Calculated properties

Q: What does PBEsol give for a sheet of NbS2 (niobium disulphide) (R-3m, No. 166) (3 layers)?
A: The density of states within about 0.2 eV of the Fermi level is 0.572 states/eV per atom.

Q: What does LDA give for the neutral Ga_{As} defect (next to 3 Ga and 1 In) in InGa2SbAs2 (P3m1, No. 156) (24-atom cell)?
A: The mean outward shift of the defect site's first shell of neighbours is -0.061 Å and the largest shift of a host atom is 0.094 Å.

Task: estimate the r2SCAN+rVV10 result for a (001) film of FeSi (iron monosilicide) (about 9 Å thick, with Ru for the outermost Fe).
Answer: net magnetic moment 0.46 μB per atom

Task: estimate the PET-OMat-S (machine-learned potential) result for PdAl2O4 (palladium aluminate) (Fd-3m, No. 227).
Answer: bulk modulus 183 GPa

Q: What does r2SCAN+D3(BJ) give for the neutral Se_{W} defect in tungsten molybdenum selenide (WMoSe4) (P-6m2, No. 187) (24-atom cell, from the pure elements)?
A: The formation energy is 5.16 eV.

Task: estimate the PBEsol result for a (11-20) film of MgSiAs2 (magnesium silicon arsenide) (about 10 Å thick (on the ordered crystal's own axes), with Sb for the outermost As).
Answer: electron affinity 4.33 eV

Task: estimate the PBE0@PBE result for Al2BN3 (Cmc21, No. 36).
Answer: computed band gap 6.66 eV

Q: What does PBEsol give for SnPbGe2Se4 (P4/mmm, No. 123)?
A: The density is 6.599 g/cm³, the mean distance to the nearest neighbour is 2.914 Å, the lattice constant a is 5.829 Å, the lattice constant c is 5.828 Å, the mean distance from Pb to its 6 nearest neighbours is 2.914 Å and the mean distance from Ge to its 6 nearest neighbours is 2.914 Å.

Q: What does PET-OMAD-S (machine-learned potential) give for Ge3Sn3N8 (R-3m, No. 166)?
A: The volume is 11.6 Å³ per atom.

Q: What does r2SCAN give for the neutral V_{As} defect (site 2 of 2) in Al4PSbAs2 (I-4, No. 82) (32-atom cell, from the pure elements)?
A: The formation energy is 4.22 eV.

Q: What does PBE+D3(BJ) give for WMo2VS8 (Cm)?
A: The lattice constant a is 24.38 Å, the lattice constant b is 3.150 Å and the lattice constant c is 5.460 Å.

Q: What does optB88-vdW give for Ga2Al2Se3S (P3m1, No. 156) (remark: doubtful: it includes the strain energy of another functional's geometry)?
A: The formation energy is -0.76 eV per atom.

Q: What does PBE give for the Si_{Al} defect (site 1 of 2) in indium gallium aluminum phosphide (InGaAlP3) (P3m1, No. 156) (1 in 6) (remark: doubtful: it includes the strain energy of another functional's geometry)?
A: The substitution energy is 1.91 eV.

Q: What does PBE give for the neutral V_{B} defect (site 2 of 2) in cobalt nickel boride (CoNiB2) (Amm2, No. 38) (24-atom cell, from the pure elements)?
A: The formation energy is 0.58 eV.

Task: estimate the PBEsol result for Li3TlTe2Se (P4/mmm, No. 123).
Answer: computed band gap 0.00 eV

Q: What does PBEsol give for intermetallic Fe2CoNi (P4/mmm, No. 123)?
A: The formation energy is 0.03 eV per atom.

Q: What does MACE-MPA-0 (machine-learned potential) give for intermetallic MoFePt2(1 1 0) (P4/mmm, No. 123) (5.7 Å film)?
A: The surface energy is 2.27 J/m².

Task: estimate the PBEsol result for tin germanide (Sn3Ge5) (Pmc21, No. 26).
Answer: density of states within about 0.4 eV of the Fermi level 0.089 states/eV per atom

Task: estimate the PBE+D3(BJ) result for gamma-indium(II) selenide.
Answer: lattice constant a 4.038 Å, lattice constant c 24.92 Å, density 5.488 g/cm³, mean distance to the nearest neighbour 2.662 Å and mean spacing of the layers 8.305 Å
In the lab, it shows a = 4, c = 24.946 Å (γ-3R, single crystal) and a density of 5.53 g/cm³ (rhombohedral).

Q: What does PBE give for CoNiGeSi (Pmc21, No. 26)?
A: The formation energy is -0.39 eV per atom.

Task: estimate the LDA result for As substituting for O in Si2N2O (Cmc21) (1 in 6) (remark: doubtful: it includes the strain energy of another functional's geometry).
Answer: substitution energy 7.09 eV

Task: estimate the HSE03 result for MgZnHfSnO6 (R3, No. 146) (remark: doubtful: it includes the strain energy of another functional's geometry).
Answer: energy of mixing from Zn2HfSnO6 and Mg2HfSnO6 in the R3 structure -0.506 meV/atom

Task: estimate the r2SCAN result for Si substituting for Sc in ScAl2N3 (P63mc) (1 in 6) (remark: doubtful: the moment doesn't fit the electron count, so bands are partly filled on this k-mesh).
Answer: net spin moment of the cell 0.840 μB and largest spin moment on one atom 0.137 μB

Task: estimate the SCAN result for a sheet of Ga2TeSe (P63mc) (3 layers).
Answer: hole mass (harmonic mean over directions) 0.213 m_e